First-principles data

When Ti2AlC MAX phase is calculated with PBEsol+DMFT, the largest lasting moment of a d shell in the paramagnet is 0.063 μB, the largest instantaneous moment of a d shell is 1.553 μB and the mass enhancement of the quasiparticles is 1.103.

When BaRu2SiP (I4mm, tetragonal) is calculated with PBEsol+DMFT, the largest lasting moment of a d shell in the paramagnet is 0.071 μB, the largest instantaneous moment of a d shell is 1.417 μB and the mass enhancement of the quasiparticles is 1.096.

When MgZrPd2 (P4/mmm, tetragonal) is calculated with PBEsol+DMFT, the largest lasting moment of a d shell in the paramagnet is 0.011 μB, the largest instantaneous moment of a d shell is 0.668 μB and the mass enhancement of the quasiparticles is 1.007.

We ran PBEsol+DMFT on orthorhombic BiNiO3 (Pnma) (remark: doubtful: the result may owe much to the strain of another method's geometry) and found that its largest lasting moment of a d shell in the paramagnet is 0.649 μB, its largest instantaneous moment of a d shell is 1.389 μB and its mass enhancement of the quasiparticles is 2.602.

We ran PBEsol+DMFT on Mo2Au (I4/mmm, tetragonal) (P = 5 GPa) and found that its largest lasting moment of a d shell in the paramagnet is 0.098 μB, its largest instantaneous moment of a d shell is 1.770 μB and its mass enhancement of the quasiparticles is 1.118.

We ran PBEsol+DMFT on V5MnFe4 (P4/mmm, tetragonal) (+3% biaxial strain parallel to (001)) and found that its largest lasting moment of a d shell in the paramagnet is 0.666 μB, its largest instantaneous moment of a d shell is 1.881 μB and its mass enhancement of the quasiparticles is 1.713.

When NbS (P63/mmc) (started as wurtzite) is calculated with PBEsol+DMFT, the largest lasting moment of a d shell in the paramagnet is 0.211 μB, the largest instantaneous moment of a d shell is 1.771 μB and the mass enhancement of the quasiparticles is 1.176.

We ran PBEsol+DMFT on Cr6FeCo5 (Immm, orthorhombic) and found that its largest lasting moment of a d shell in the paramagnet is 1.658 μB, its largest instantaneous moment of a d shell is 2.587 μB and its mass enhancement of the quasiparticles is 3.124.

We ran PBEsol+DMFT on RuMn (P4/mmm, tetragonal) and found that its largest lasting moment of a d shell in the paramagnet is 1.397 μB, its largest instantaneous moment of a d shell is 2.470 μB and its mass enhancement of the quasiparticles is 2.529.

We ran PBEsol+DMFT on Mo3Se2Te4 (P-6m2) and found that its largest lasting moment of a d shell in the paramagnet is 0.056 μB and its largest instantaneous moment of a d shell is 1.779 μB.

When RhCu3Pd2 (P4/mmm) is calculated with PBEsol+DMFT, the largest lasting moment of a d shell in the paramagnet is 0.327 μB, the largest instantaneous moment of a d shell is 1.230 μB and the mass enhancement of the quasiparticles is 1.241.

When BaNbP2O8 (P-3m1, trigonal) (+2.25% [0001]/[1-100] shear strain) is calculated with PBEsol+DMFT, the largest lasting moment of a d shell in the paramagnet is 0.885 μB and the largest instantaneous moment of a d shell is 1.487 μB.